First-principles data

| compound | space group | functional | result |
|---|---|---|---|
| Co₂PS₃ | P2₁ | r2SCAN meta-GGA | Co 3d PDOS at E_F (states/eV/Co atom) 0.38; P 3p PDOS at E_F (states/eV/P atom) 0.078; S 3p PDOS at E_F (states/eV/S atom) 0.11 |
| Al₃Sc₁₂Y | P4/mmm | r2SCAN meta-GGA | bulk modulus K 60 GPa |